First-principles data

DFT-PBEsol gives a neutral titanium vacancy (site 1 of 2) in rhombohedral Ti2NAs (R3m) (28-site supercell) a DOS near EF (about ±0.4 eV) of 0.466 states/eV per atom.